wurtzite AlN [P63mc], interstitial N, charge -3, atom: Al with 5 N at 1.85 to 2.05 Å, 2.0 Å from the defect
functional: HSE06 ΔSCF on r²SCAN geometries
remark: such values missed their lab check, which had only other elements
core-level Al 2p binding-energy shift (relative to the perfect crystal): -1.93 eV

Al2O3 on (0001) Al0.25Ga0.75N, Al atom (bonded to 3 O at 1.75 to 1.83 Å and 1 Al at 2.54 Å; 1.5 Å from the defect's centre; 3.1 Å into the amorphous Al2O3 from the interface at the N face (000-1) of Al0.25Ga0.75N) at an O vacancy (charge 0; 2.9 Å into the amorphous Al2O3 from the interface at the N face (000-1) of Al0.25Ga0.75N) in a stack
functional: HSE06 ΔSCF
remark: atoms' shifts narrowly missed their lab check; one small model of the interface; the glass has partly ordered; the frozen core made Al's shifts 12% off in test molecules
core-level Al 2p binding-energy shift (relative to the same atom without the defect): -0.76 eV

α-Al2O3 [R-3c], vacancy of O next to interstitial H, charge +1, atom: Al with 5 O at 1.84 to 1.95 Å and 1 H at 1.91 Å, 1.9 Å from the defect
functional: HSE06 ΔSCF on r²SCAN geometries
remark: such values missed their lab check, which had only other elements; the H fills the vacancy
core-level Al 2p binding-energy shift (relative to the perfect crystal): 0.53 eV